Computed values

compound & symmetry & case & theory & result \\
\hline
Fe$_{11}$O$_{12}$ & P-1, #2 & (0 1 0) face, top layer Fe$_{3.5}$O$_{3}$ (out of Fe$_{4}$O$_{3}$), then O and, on the other side, top layer 0.5 Fe (out of Fe$_{4}$O$_{3}$), then Fe$_{3}$O$_{4}$, Fe$_{4}$O$_{3}$ and O & r²SCAN+U & averaged surface energy E$_{surf}$ 0.88 J/m²; occupied surface-state energy relative to the VBM 0.16 eV; empty surface state depth below E$_{C}$ 0.44 eV; average isotropic surface stress (positive = tensile) 2.3 N/m \\
BiAg$_{2}$S$_{3}$ & P-1, #2 & (-1 2 1) face, top layer 2 S (out of 3 S), then Ag$_{4}$Bi$_{2}$ and, on the other side, top layer S (out of 3 S), then 3 S & r2SCAN meta-GGA & averaged surface energy E$_{surf}$ 0.31 J/m²; average isotropic surface stress (positive = tensile) 0.3 N/m \\
CuPt2S4 & P2/m & (10-1) surface, ending in Cu over 2 S and, on the other side, ending in S over Pt2S2 & r2SCAN meta-GGA & averaged surface energy E$_{surf}$ 0.78 J/m²; average isotropic surface stress (positive = tensile) -0.6 N/m \\
Sn$_{3}$Ce & Pm-3m, #221 & (1 1 0) face, top layer 2 Sn, then CeSn and, on the other side, top layer CeSn, then 2 Sn & r2SCAN meta-GGA & averaged surface energy E$_{surf}$ 0.72 J/m²; average isotropic surface stress (positive = tensile) 0.7 N/m \\
Fe$_{2}$CaSi$_{2}$ & I4/mmm, #139 & (1 0 1) face, top layer Ca, then Fe and, on the other side, top layer Fe, then Si & r2SCAN meta-GGA & averaged surface energy E$_{surf}$ 1.72 J/m²; average isotropic surface stress (positive = tensile) -0.3 N/m \\
VAg$_{2}$BaSe$_{3}$S & P1, #1 & (1 -1 1) face, top layer Se, then Se and BaAg$_{2}$V and, on the other side, top layer SeS, then BaAg$_{2}$V & r²SCAN+rVV10 & averaged surface energy E$_{surf}$ 0.39 J/m²; average isotropic surface stress (positive = tensile) 0.9 N/m \\
VTiNiS$_{4}$ & Imma, #74 & (0 0 1) face, top layer Ni, then V$_{2}$S$_{4}$ and, on the other side, top layer Ti$_{2}$S$_{4}$, then Ni & r2SCAN meta-GGA & averaged surface energy E$_{surf}$ 0.49 J/m²; average isotropic surface stress (positive = tensile) 0.5 N/m \\
Ga$_{4}$AuPt$_{3}$Sr$_{2}$ & P-4m2, #115 & (1 0 0) face, top layer SrPt$_{2}$Ga$_{2}$, then SrPtAuGa$_{2}$ and, on the other side, top layer SrPtAuGa$_{2}$, then SrPt$_{2}$Ga$_{2}$ & r2SCAN meta-GGA & averaged surface energy E$_{surf}$ 0.93 J/m²; average isotropic surface stress (positive = tensile) 0.9 N/m \\
InSr & Fdd2, #43 & (1 1 1) face, top layer a half layer of In, then Sr and, on the other side, top layer a half layer of In, then Sr and In & r2SCAN meta-GGA & averaged surface energy E$_{surf}$ 0.62 J/m²; average isotropic surface stress (positive = tensile) 0.4 N/m \\
Ga-1212 (GaCu$_{2}$YSr$_{2}$O$_{7}$) & - & (3 0 1) face, top layer O (out of SrO$_{3}$), then CuGa and O and, on the other side, top layer Cu, then SrO$_{2}$ (out of SrO$_{3}$) and YO & r2SCAN meta-GGA & averaged surface energy E$_{surf}$ 1.31 J/m²; average isotropic surface stress (positive = tensile) 0.5 N/m \\
La2Zn2SbAsO2 & P4mm & (001) surface, ending in half a plane of Sb over 2 Zn and, on the other side, ending in half a plane of Sb over La & r2SCAN meta-GGA & averaged surface energy E$_{surf}$ 1.11 J/m²; average isotropic surface stress (positive = tensile) 1.4 N/m \\
InPtLa & P-62m, #189 & (11-21) face, top layer 2 Pt, then 2 La and, on the other side, top layer PtIn, then La & r2SCAN meta-GGA & averaged surface energy E$_{surf}$ 0.98 J/m²; average isotropic surface stress (positive = tensile) 1.2 N/m \\
MoHfO$_{4}$ & C2/m, #12 & (1 1 0) face, top layer O, then Mo and, on the other side, top layer O, then Hf & r²SCAN+U & averaged surface energy E$_{surf}$ 1.48 J/m²; occupied surface-state energy relative to the VBM 0.37 eV; average isotropic surface stress (positive = tensile) 1.1 N/m \\
ZnIrF6 & R-3 & (0001) surface, ending in 3 F over Ir and, on the other side, ending in Zn over 3 F & r2SCAN meta-GGA & averaged surface energy E$_{surf}$ 0.66 J/m²; average isotropic surface stress (positive = tensile) -1.6 N/m \\
IrLaSi & P2$_{1}$3, #198 & (1 1 1) face, top layer 3 La, then 3 Ir and, on the other side, top layer 3 Si, then Ir & r2SCAN meta-GGA & averaged surface energy E$_{surf}$ 1.54 J/m²; average isotropic surface stress (positive = tensile) 0.6 N/m \\
GaZr$_{5}$ & Cmmm, #65 & (1 1 0) face, top layer a half layer of Zr, then Ga and, on the other side, top layer a half layer of Zr, then Zr and Zr & r2SCAN meta-GGA & averaged surface energy E$_{surf}$ 1.81 J/m²; average isotropic surface stress (positive = tensile) 1.6 N/m \\
tetragonal trinickel phosphide & - & (1 0 1) face, top layer a half layer of Ni, then Ni and NiP and, on the other side, top layer a half layer of Ni, then P and Ni & r2SCAN meta-GGA & averaged surface energy E$_{surf}$ 1.92 J/m²; average isotropic surface stress (positive = tensile) 2.2 N/m \\
TiZr$_{2}$Te$_{6}$ & C2/m, #12 & (1 0 -1) face, top layer Te, then Zr and, on the other side, top layer Te, then Ti & r²SCAN+rVV10 & averaged surface energy E$_{surf}$ 0.37 J/m²; average isotropic surface stress (positive = tensile) 0.1 N/m \\
Bi$_{4}$Rh$_{7}$S$_{4}$ & C2/m, #12 & (1 1 0) face, top layer a half layer of Rh, then Rh & r2SCAN meta-GGA & averaged surface energy E$_{surf}$ 0.82 J/m²; average isotropic surface stress (positive = tensile) 0.8 N/m \\
GdRu2Al10 & Cmcm & (110) surface, ending in 2 Al over Al and, on the other side, ending in 3 Al over 2 Al & r2SCAN meta-GGA & averaged surface energy E$_{surf}$ 1.59 J/m²; average isotropic surface stress (positive = tensile) 2.2 N/m \\
high-temperature hexagonal barium aluminate & - & (10-10) face, top layer Ba$_{2}$O$_{2}$, then Al$_{2}$O and, on the other side, top layer Al$_{2}$O, then 2 O & r2SCAN meta-GGA & averaged surface energy E$_{surf}$ 1.34 J/m²; occupied surface-state energy relative to the VBM 0.91 eV; empty surface state depth below E$_{C}$ 0.21 eV; average isotropic surface stress (positive = tensile) 0.2 N/m \\
TaInSe$_{2}$ & P-6m2, #187 & (10-11) face, top layer In, then Se and, on the other side, top layer Ta, then Se & r2SCAN meta-GGA & averaged surface energy E$_{surf}$ 0.69 J/m²; average isotropic surface stress (positive = tensile) -0.2 N/m \\
gadolinium dodecaboride (GdB$_{12}$) & Fm-3m, #225 & (1 1 1) face, top layer 6 B, then 3 B and, on the other side, top layer 3 B, then Gd & r2SCAN meta-GGA & averaged surface energy E$_{surf}$ 3.04 J/m²; average isotropic surface stress (positive = tensile) 0.7 N/m \\
TiPt5Ga & P4/mmm & (001) surface, ending in Ga over 2 Pt and, on the other side, ending in 2 Pt over TiPt & r2SCAN meta-GGA & averaged surface energy E$_{surf}$ 1.75 J/m²; average isotropic surface stress (positive = tensile) 0.6 N/m \\
epsilon-SnCu$_{3}$ & Cmcm, #63 & (1 3 0) face, top layer Cu (out of Cu2Sn2), then CuSn (out of SnCu3), a half layer of Cu, a half layer of Cu2Sn2, Cu2Sn (out of SnCu3) and 4 Cu and, on the other side, top layer Cu (out of SnCu3), then a half layer of Cu2Sn2, a half layer of Cu, 2 Cu (out of SnCu3), CuSn2 (out of Cu2Sn2) and SnCu3 & r2SCAN meta-GGA & averaged surface energy E$_{surf}$ 1.05 J/m²; average isotropic surface stress (positive = tensile) 1.5 N/m \\
Al$_{2}$Fe$_{3}$Cr & Cmmm, #65 & (0 2 1) face, top layer a half layer of Fe, then Cr and, on the other side, top layer a half layer of Fe, then Al and Fe & r2SCAN meta-GGA & averaged surface energy E$_{surf}$ 2.37 J/m²; average isotropic surface stress (positive = tensile) 1.0 N/m \\
Al$_{3}$Hf$_{2}$ & Fdd2, #43 & (1 1 1) face, top layer Al, then Al and Hf and, on the other side, top layer HfAl, then Hf & r2SCAN meta-GGA & averaged surface energy E$_{surf}$ 2.04 J/m²; average isotropic surface stress (positive = tensile) 1.9 N/m \\
In$_{2}$Au$_{2}$CaBa & P-3m1, #164 & (10-10) face, top layer BaCa, then AuIn and, on the other side, top layer AuIn, then AuIn & r2SCAN meta-GGA & averaged surface energy E$_{surf}$ 0.89 J/m²; average isotropic surface stress (positive = tensile) 0.1 N/m \\
GaRu$_{2}$Sc$_{8}$ & Imm2, #44 & (0 1 1) face, top layer a half layer of Sc, then ScRu and, on the other side, top layer a half layer of Sc, then Ga & r2SCAN meta-GGA & averaged surface energy E$_{surf}$ 1.45 J/m²; average isotropic surface stress (positive = tensile) 1.5 N/m \\
EuMo6S8 & P-1 & (001) surface, ending in S over Mo and, on the other side, ending in Eu over S & r2SCAN meta-GGA & averaged surface energy E$_{surf}$ 0.67 J/m²; average isotropic surface stress (positive = tensile) -0.6 N/m \\
Co$_{2}$PuSi$_{2}$ & I4/mmm, #139 & (1 0 1) face, top layer Pu, then Co and, on the other side, top layer Co, then Si & r2SCAN meta-GGA & averaged surface energy E$_{surf}$ 2.10 J/m²; average isotropic surface stress (positive = tensile) 0.9 N/m \\
In$_{4}$IrSc$_{5}$ & P4/mmm, #123 & (1 0 0) face, top layer 2 Sc (out of 5 Sc), then 4 In (out of IrIn$_{4}$) and 5 Sc and, on the other side, top layer Ir (out of IrIn$_{4}$), then 3 Sc (out of 5 Sc) and IrIn$_{4}$ & r2SCAN meta-GGA & averaged surface energy E$_{surf}$ 1.48 J/m²; average isotropic surface stress (positive = tensile) 0.6 N/m \\